Q: What does SevenNet-0 (machine-learned potential) give for CaYPS in P4/mmm?
A: The shear modulus (Hill average) is 38.59 GPa, the Young's modulus (Hill average) is 98.39 GPa, the elastic constant C11 is 125.8 GPa, the elastic constant C12 is 64.59 GPa, the elastic constant C13 is 36.57 GPa and the elastic constant C33 is 130.4 GPa.

Q: What does MACE-MPA-0 (machine-learned potential) give for Pd2Fe3 in No. 166?
A: The shear modulus (Hill average) is 49.43 GPa, the Young's modulus (Hill average) is 133.5 GPa, the elastic constant C11 is 243.1 GPa, the elastic constant C12 is 110.4 GPa, the elastic constant C13 is 89.76 GPa and the elastic constant C33 is 270.9 GPa.

Task: estimate the MACE-MPA-0 (machine-learned potential) result for vacancy-ordered double perovskite Cs2SnCl6.
Answer: shear modulus (Hill average) 6.01 GPa, Young's modulus (Hill average) 14.78 GPa, elastic constant C11 18.48 GPa, elastic constant C12 4.40 GPa, elastic constant C44 5.41 GPa and Poisson's ratio (Hill average) 0.229

Q: What does PET-MAD-S 1.6 (machine-learned potential) give for TiNb2TaC4 in No. 10?
A: The shear modulus (Hill average) is 165.3 GPa, the Young's modulus (Hill average) is 402.0 GPa, the Poisson's ratio (Hill average) is 0.216, the longitudinal speed of sound in a polycrystal is 7.213 km/s, the transverse speed of sound in a polycrystal is 4.342 km/s and the elastic Debye temperature is 643.7 K.

Q: What does PBE give for Mg4SnGe in P4/mmm?
A: The shear modulus (Hill average) is 31.27 GPa, the Young's modulus (Hill average) is 76.40 GPa, the elastic constant C11 is 85.70 GPa, the elastic constant C12 is 24.64 GPa, the elastic constant C13 is 26.59 GPa and the elastic constant C33 is 84.80 GPa.

Task: estimate the r2SCAN result for Cd3SSe2 in No. 119.
Answer: shear modulus (Hill average) 15.93 GPa, Young's modulus (Hill average) 43.60 GPa, elastic constant C11 82.26 GPa, elastic constant C12 34.50 GPa and elastic constant C13 49.33 GPa

Q: What does PBEsol give for wurtzite CdTe in No. 186 (started as Cmc21)?
A: The shear modulus (Hill average) is 13.80 GPa, the Young's modulus (Hill average) is 37.31 GPa, the elastic constant C11 is 60.97 GPa, the elastic constant C12 is 34.94 GPa and the elastic constant C13 is 28.27 GPa.
Experiment gives CdTe (F-43m) a shear modulus of 14.2 GPa and a Young's modulus of 36.5 GPa (polycrystal, 298 K, hot-pressed Irtran).

Task: estimate the PET-OMat-S (machine-learned potential) result for MnNiF4 in Cmmm (remark: not the ground state).
Answer: shear modulus (Hill average) 34.39 GPa and Young's modulus (Hill average) 91.94 GPa

Q: What does MACE-MPA-0 (machine-learned potential) give for In2GaSb3 in P-3m1?
A: The shear modulus (Hill average) is 18.28 GPa, the Young's modulus (Hill average) is 48.55 GPa, the elastic constant C11 is 70.91 GPa, the elastic constant C12 is 28.89 GPa, the elastic constant C13 is 40.87 GPa and the elastic constant C33 is 59.63 GPa.

Q: What does MACE-MPA-0 (machine-learned potential) give for Ca8ZnSnO10 in No. 166?
A: The shear modulus (Hill average) is 51.96 GPa, the Young's modulus (Hill average) is 134.4 GPa, the elastic constant C11 is 179.6 GPa, the elastic constant C12 is 81.58 GPa, the elastic constant C13 is 60.79 GPa and the elastic constant C33 is 211.6 GPa.

Task: estimate the MACE-MPA-0 (machine-learned potential) result for Sr2TiBiO6 in No. 123.
Answer: shear modulus (Hill average) 71.75 GPa, Young's modulus (Hill average) 180.8 GPa, elastic constant C11 255.2 GPa, elastic constant C12 57.36 GPa, elastic constant C13 57.98 GPa and elastic constant C33 275.4 GPa

Task: estimate the SevenNet-0 (machine-learned potential) result for Si3CO8 in No. 5.
Answer: shear modulus (Hill average) 47.74 GPa, Young's modulus (Hill average) 93.66 GPa, Poisson's ratio (Hill average) -0.019, longitudinal speed of sound in a polycrystal 6.118 km/s, transverse speed of sound in a polycrystal 4.367 km/s and elastic Debye temperature 608.2 K

Task: estimate the rigid-ion Morse (force field) result for Sr3SnTi2O9 in P-3m1.
Answer: shear modulus (Hill average) 93.83 GPa, Young's modulus (Hill average) 236.4 GPa, elastic constant C11 299.1 GPa, elastic constant C12 102.7 GPa, elastic constant C13 89.59 GPa and elastic constant C33 312.2 GPa

Q: What does PET-OMat-S+D3(BJ) (machine-learned potential) give for Sb2S3 in No. 166?
A: The shear modulus (Hill average) is 20.03 GPa, the Young's modulus (Hill average) is 51.11 GPa, the elastic constant C11 is 81.41 GPa, the elastic constant C12 is 28.93 GPa, the elastic constant C13 is 23.98 GPa and the elastic constant C33 is 43.47 GPa.

Q: What does MACE-MPA-0 (machine-learned potential) give for TiRuWN3 in No. 6?
A: The shear modulus (Hill average) is 76.61 GPa, the Young's modulus (Hill average) is 205.3 GPa, the Poisson's ratio (Hill average) is 0.340, the longitudinal speed of sound in a polycrystal is 5.552 km/s, the transverse speed of sound in a polycrystal is 2.734 km/s and the elastic Debye temperature is 422.5 K.

Task: estimate the MACE-MPA-0 (machine-learned potential) result for LaTiPb in No. 194.
Answer: shear modulus (Hill average) 28.95 GPa, Young's modulus (Hill average) 73.32 GPa, elastic constant C11 119.5 GPa, elastic constant C12 62.42 GPa, elastic constant C13 31.33 GPa and elastic constant C33 48.73 GPa

Task: estimate the MACE-MPA-0 (machine-learned potential) result for Ga3Al2Sb3As2 in R3m.
Answer: shear modulus (Hill average) 26.33 GPa, Young's modulus (Hill average) 67.93 GPa, elastic constant C11 94.21 GPa, elastic constant C12 35.34 GPa, elastic constant C13 29.71 GPa and elastic constant C33 107.1 GPa

Q: What does PET-MAD-S 1.6 (machine-learned potential) give for TaSF2 in P4/mmm?
A: The shear modulus (Hill average) is 43.17 GPa, the Young's modulus (Hill average) is 114.7 GPa, the elastic constant C11 is 254.8 GPa, the elastic constant C12 is 21.63 GPa, the elastic constant C13 is 23.55 GPa and the elastic constant C33 is 370.2 GPa.

Q: What does MACE-MPA-0 (machine-learned potential) give for MgHfTa2O8 in P2 (on the lattice of MgTiTa2O8)?
A: The shear modulus (Hill average) is 78.96 GPa, the Young's modulus (Hill average) is 207.2 GPa, the Poisson's ratio (Hill average) is 0.312, the longitudinal speed of sound in a polycrystal is 5.856 km/s, the transverse speed of sound in a polycrystal is 3.061 km/s and the elastic Debye temperature is 453.3 K.

Task: estimate the MACE-MPA-0 (machine-learned potential) result for Pb6S5Se in P-3m1.
Answer: shear modulus (Hill average) 24.32 GPa, Young's modulus (Hill average) 62.53 GPa, elastic constant C11 79.30 GPa, elastic constant C12 28.32 GPa, elastic constant C13 38.32 GPa and elastic constant C33 69.59 GPa

Task: estimate the PBEsol result for TaNbSb2 in Imm2 (remark: doubtful).
Answer: shear modulus (Hill average) 54.18 GPa, Young's modulus (Hill average) 144.3 GPa, Poisson's ratio (Hill average) 0.332, longitudinal speed of sound in a polycrystal 4.549 km/s, transverse speed of sound in a polycrystal 2.284 km/s and elastic Debye temperature 277.8 K

Q: What does PET-OMat-S (machine-learned potential) give for NaGaS2 in No. 140?
A: The shear modulus (Hill average) is 13.54 GPa, the Young's modulus (Hill average) is 35.51 GPa, the elastic constant C11 is 39.66 GPa, the elastic constant C12 is 33.20 GPa, the elastic constant C13 is 6.03 GPa and the elastic constant C33 is 122.3 GPa.

Task: estimate the LDA result for ordered SnS0.5Te0.5 in No. 166 (on the lattice of Pb2STe).
Answer: shear modulus (Hill average) 30.56 GPa, Young's modulus (Hill average) 74.53 GPa, elastic constant C11 83.62 GPa, elastic constant C12 22.24 GPa, elastic constant C13 29.75 GPa and elastic constant C33 68.50 GPa

Task: estimate the GFN1-xTB (tight binding) result for ordered InP0.75As0.25 in No. 156.
Answer: shear modulus (Hill average) 21.75 GPa, Young's modulus (Hill average) 58.57 GPa, elastic constant C11 93.89 GPa, elastic constant C12 50.84 GPa, elastic constant C13 41.72 GPa and elastic constant C33 118.0 GPa

Task: estimate the GFN1-xTB (tight binding) result for Ga4PAs2Sb in I-42m.
Answer: shear modulus (Hill average) 29.31 GPa, Young's modulus (Hill average) 75.55 GPa, elastic constant C11 86.87 GPa, elastic constant C12 45.57 GPa, elastic constant C13 46.40 GPa and elastic constant C33 86.28 GPa

Q: What does MACE-MPA-0 (machine-learned potential) give for rock-salt InAs in No. 225?
A: The shear modulus (Hill average) is 26.86 GPa, the Young's modulus (Hill average) is 70.59 GPa, the elastic constant C11 is 123.0 GPa, the elastic constant C12 is 33.31 GPa, the elastic constant C44 is 18.81 GPa and the Poisson's ratio (Hill average) is 0.314.
In experiments on InAs (F-43m), the shear modulus is 28 GPa, the Young's modulus is 76 GPa (polycrystal) and the Poisson's ratio is 0.3.

Task: estimate the SevenNet-0 (machine-learned potential) result for CoNi2Sn6 in No. 139.
Answer: shear modulus (Hill average) 19.93 GPa, Young's modulus (Hill average) 55.35 GPa, elastic constant C11 109.2 GPa, elastic constant C12 76.62 GPa, elastic constant C13 64.41 GPa and elastic constant C33 118.0 GPa

Task: estimate the SevenNet-l3i5 (machine-learned potential) result for TiIrCoNi in Pmmm.
Answer: shear modulus (Hill average) 64.53 GPa, Young's modulus (Hill average) 174.1 GPa, Poisson's ratio (Hill average) 0.349, longitudinal speed of sound in a polycrystal 4.897 km/s, transverse speed of sound in a polycrystal 2.357 km/s and elastic Debye temperature 337.4 K

Task: estimate the PBE result for wurtzite SiGe in P63mc.
Answer: shear modulus (Hill average) 55.04 GPa, Young's modulus (Hill average) 132.6 GPa and energy relative to the P3m1 structure 18.86 meV/atom

Task: estimate the PET-OMat-S (machine-learned potential) result for VNiZn in Imm2.
Answer: shear modulus (Hill average) 50.83 GPa, Young's modulus (Hill average) 138.0 GPa, Poisson's ratio (Hill average) 0.357, longitudinal speed of sound in a polycrystal 5.431 km/s, transverse speed of sound in a polycrystal 2.559 km/s and elastic Debye temperature 369.6 K

Q: What does PET-MAD-S 1.6 (machine-learned potential) give for Ba2Na2CS in No. 187?
A: The shear modulus (Hill average) is 13.81 GPa, the Young's modulus (Hill average) is 36.54 GPa, the elastic constant C11 is 59.36 GPa, the elastic constant C12 is 46.52 GPa, the elastic constant C13 is 13.50 GPa and the elastic constant C33 is 53.62 GPa.

Task: estimate the MACE-MPA-0 (machine-learned potential) result for PtCoGeSi in P21/m.
Answer: shear modulus (Hill average) 71.65 GPa and Young's modulus (Hill average) 188.5 GPa